Calculated properties

PBEsol ΔSCF on r²SCAN+rVV10 geometries run on clean (111) surface of copper, Si atom (bonded to 4 H, and to 2 Cu of the surface) of intact adsorbed SiH4, adsorbed at an areal density of 1.14/nm² (remark: not checked against measurements) finished: core-level Si 2p3/2 binding-energy shift (relative to Si bonded to 4 H in gaseous SiH4, after adding the adsorbate-free surface's work function) = -2.06 eV
r²SCAN ΔSCF on r²SCAN+rVV10 geometries run on amorphous Al2O3 with 7.2 OH per nm², Si atom (bonded to H and 3 N) of intact adsorbed SiH(NMe2)3, coverage 0.90 per nm² (remark: not checked against measurements; one small patch, and a learned potential made the glass; the surface is metastable, as it has a lower form) finished: core-level Si 2p3/2 binding-energy shift (relative to Si bonded to H and 3 N in gaseous SiH(NMe2)3) = 0.89 eV, initial-state part of the Si 2p3/2 shift (relative to Si bonded to H and 3 N in gaseous SiH(NMe2)3) = 1.76 eV, final-state (screening) part of the Si 2p3/2 shift (relative to Si bonded to H and 3 N in gaseous SiH(NMe2)3) = -0.87 eV
r²SCAN ΔSCF on r²SCAN+rVV10 geometries run on clean (110) surface of molybdenum, Si atom (bonded to 3 C and Cl) of intact adsorbed SiMe3Cl, adsorbed at an areal density of 0.89/nm² (remark: not checked against measurements; at best metastable, as a reacted form is lower) finished: core-level Si 2p3/2 binding-energy shift (relative to Si bonded to 3 C and Cl in gaseous SiMe3Cl, after adding the adsorbate-free surface's work function) = -0.71 eV, initial-state part of the Si 2p3/2 shift (relative to Si bonded to 3 C and Cl in gaseous SiMe3Cl, after adding the adsorbate-free surface's work function) = 1.36 eV, final-state (screening) part of the Si 2p3/2 shift (relative to Si bonded to 3 C and Cl in gaseous SiMe3Cl, after adding the adsorbate-free surface's work function) = -2.07 eV
RPBE ΔSCF on r²SCAN+rVV10 geometries run on Ir(111), with a quarter layer of O in fcc hollows (2×2), Si atom (bonded to 4 C) of intact adsorbed SiMe4, coverage 0.98 per nm² (remark: not checked against measurements) finished: core-level Si 2p3/2 binding-energy shift (relative to Si bonded to 4 C in gaseous SiMe4, after adding the adsorbate-free surface's work function) = -0.45 eV